{"formula": "hexagonal SnC", "sg": "No. 186", "case": "+1% biaxial strain parallel to (0001)", "xc": "PBEsol", "hole mass (harmonic mean over directions) [m_e]": 0.213, "energy relative to the unstrained cell [meV/atom]": 2.918, "mean in-plane stress, positive in tension [GPa]": 3.200}
{"formula": "monoclinic ordered Hg0.75Zn0.25S0.75Se0.25", "sg": "No. 6", "case": "at the lattice parameters of Cd3ZnS3Se", "xc": "r2SCAN", "remark": "doubtful: the gap is so narrow that the bands may be inverted", "hole mass (harmonic mean over directions) [m_e]": 0.117}
{"formula": "4H-ZnS", "xc": "PBEsol", "hole mass (harmonic mean over directions) [m_e]": 0.391, "measured": "ZnS (phase not stated): hole mass 0.59 m_e"}
{"formula": "NaLaSn2O6", "sg": "I-42m", "xc": "r2SCAN", "remark": "doubtful", "hole mass (harmonic mean over directions) [m_e]": 1.716}
{"formula": "monoclinic Zn2MgO3", "sg": "No. 8", "case": "+2.4% [100] uniaxial strain", "xc": "LDA", "hole mass (harmonic mean over directions) [m_e]": 0.669}
{"formula": "InYO3", "sg": "P3m1", "xc": "revPBE", "hole mass (harmonic mean over directions) [m_e]": 0.923}
{"formula": "monoclinic In2SiGeO7", "sg": "No. 8", "case": "ε = +1.6% along [001], all other strain components zero", "xc": "PBEsol", "remark": "doubtful", "hole mass (harmonic mean over directions) [m_e]": 1.754}
{"formula": "trigonal ordered Zn0.5Hg0.5S", "sg": "No. 156", "xc": "PBE", "hole mass (harmonic mean over directions) [m_e]": 0.172, "shear modulus (Hill average) [GPa]": 21.62, "Young's modulus (Hill average) [GPa]": 57.59, "elastic constant C11 [GPa]": 81.68, "elastic constant C12 [GPa]": 42.80}
{"formula": "orthorhombic ordered Mg0.25Zn0.75F2", "sg": "No. 71", "xc": "PBE", "remark": "doubtful", "hole mass (harmonic mean over directions) [m_e]": 1.988}
{"formula": "tetragonal ordered Hf0.75Zr0.25O2", "sg": "No. 115", "xc": "r2SCAN", "remark": "doubtful", "hole mass (harmonic mean over directions) [m_e]": 1.252}
{"formula": "monoclinic NbTaO5", "sg": "No. 10", "xc": "PBEsol", "hole mass (harmonic mean over directions) [m_e]": 1.735}
{"formula": "rhombohedral AlInO3", "sg": "No. 161", "xc": "PBEsol", "hole mass (harmonic mean over directions) [m_e]": 2.870}